Computed values

orthorhombic TiSi2 (titanium disilicide) (space group Fddd), substitutional Cd impurity at the Si site (Cd_Si), rich limits set by the pure elements or spontaneous vacancies, ignoring other compounds; RPBE on r2SCAN geometries (remark: not checked against measurements); Cd impurity formation energy in the Ti-rich limit, referenced to bulk Cd: 1.51 eV; Cd impurity formation energy in the Si-rich limit, referenced to bulk Cd: 2.28 eV
additional iridium atom in the amorphous HfAl2O5 matrix, charge +1, Fermi level at mid-gap, mean over cells' lowest sites; HSE06 on r2SCAN geometries (remark: not checked against measurements; a learned potential made the glass; the glass settled further in some cells); solution energy relative to a free Ir atom: -4.18 eV
interstitial La in a-SiCN:H with 39 at.% H, charge 0, mean over cells' lowest sites; r2SCAN+rVV10 on r2SCAN geometries (remark: not checked against measurements; the glass is a bond-switching model); solution energy with respect to elemental bulk La: -0.59 eV
cubic NiSi2 (nickel disilicide) (space group Fm-3m), Re interstitial defect (Re_i); optB86b-vdW on r2SCAN geometries (remark: not checked against measurements); Re defect formation energy (reference: elemental bulk Re): 0.92 eV
additional rhodium atom in the amorphous Ge2As3Se5 matrix, charge +3, Fermi level at mid-gap, mean over cells' lowest sites; HSE06 on r2SCAN geometries (remark: not checked against measurements; a learned potential made the glass; the guest binds to a flaw of the glass in some cells; the glass settled further in some cells); solution energy relative to a free Rh atom: -3.37 eV
cubic AuAl2 (purple plague) (space group Fm-3m), substitutional Ca impurity at the Au site (Ca_Au), rich limits set by the pure elements or spontaneous vacancies, ignoring other compounds; optB86b-vdW on r2SCAN geometries (remark: not checked against measurements); Ca impurity formation energy in the Au-rich limit, referenced to bulk Ca: 3.30 eV; Ca impurity formation energy in the Al-rich limit, referenced to bulk Ca: 1.98 eV
tetragonal Ta4N5 (space group I4/m), substitutional Ga impurity at the N site (Ga_N), the lowest of the inequivalent sites, rich limits set by the pure elements or spontaneous vacancies, ignoring other compounds; PBEsol on r2SCAN geometries (remark: not checked against measurements); Ga impurity formation energy in the Ta-rich limit, referenced to bulk Ga: 2.47 eV; Ga impurity formation energy in the N-rich limit, referenced to bulk Ga: 4.73 eV
CoSi (space group P213), P trapped at a vacancy of Co, P next to 6 Co and 4 Si, one Si atom moved from its own site to a site of Co, including the vacancy's formation, P taken from PH3 with release of H2, removed Co referred to the pure element; r2SCAN+rVV10 on rescaled r2SCAN geometries (remark: not checked against measurements); dissolution energy neglecting zero-point vibrations: 3.63 eV; energy of dissolution (r2SCAN ZPVE included): 3.45 eV